Task: estimate the HISS+SOC result for antiperovskite Sr3PbO (Pm-3m) (+1% biaxial strain in the (110) plane).
Answer: energy relative to the unstrained cell 1.963 meV/atom and mean in-plane stress, positive in tension 1.122 GPa